DFT results

Compound, Space group, Theory, Absorption of a small sphere in water (400 to 700 nm) [μm²/μm³], Absorption of a small sphere in water (700 to 1350 nm) [μm²/μm³]
PbSn₃Se₄, "Cmmm, no. 65", r2SCAN+rVV10, 7.8, 1.9
Ba₂Au₃InBi₄, "P-4m2, no. 115", r2SCAN+rVV10, 16, 5.4
Cu9Fe9S16, P-42m, r2SCAN, 25, 3.5
GaAl₄, "I4/mmm, no. 139", r2SCAN, 2.3, 0.95
SrAu6Ge3, R3, r2SCAN, 16, 5.2
MgIn₂, "C2/m, no. 12", r2SCAN, 3.7, 1.0
Zr3RuGa3Ge2, P-62m, r2SCAN, 9.6, 4.1
Ti6Ge2Sb, P-62m, r2SCAN, 15, 4.4
Sc₄Ir₅Ga, "P4/mmm, no. 123", r2SCAN, 19, 4.8
Ti₂RuIr, "Fm-3m, no. 225", r2SCAN, 7.3, 5.1
Zr5Ru4Cu, P4/mmm, r2SCAN, 12, 4.6
La₂Pd₃Ga₄Al, "P-4m2, no. 115", r2SCAN, 23, 5.6
Ca₂Zn₅Si₃, "P4mm, no. 99", r2SCAN, 9.9, 7.2
Ca₂Ir₄GeSi₃, "P-4m2, no. 115", r2SCAN, 20, 5.7
NiRu₃Ga₄, "Pmmm, no. 47", r2SCAN, 17, 8.0
Ba₈RhPd₂Pt, "Cmmm, no. 65", r2SCAN, 29, 7.6
Ti2NbAu, P4/mmm, r2SCAN, 15, 3.4
AuZnGa₂, "P2₁/m, no. 11", r2SCAN, 8.1, 2.9
Sc₂NiRh, "P4/mmm, no. 123", r2SCAN, 21, 6.6
Ag₄AuGa, "Amm2, no. 38", r2SCAN, 21, 1.8
Cs4Au3As, Pmm2, r2SCAN, 10, 1.7
Sr₂CaPt₄Ga₃, "P-4m2, no. 115", r2SCAN, 25, 7.2
Mg₃AuN, "Pm-3m, no. 221", r2SCAN, 36, 5.5
BaMnGa₃, "Pm-3m, no. 221", r2SCAN, 11, 4.7